{"formula": "Mn3Co20B6", "sg": "Fm-3m", "xc": "r2SCAN meta-GGA", "calculated band gap [eV]": 0.00}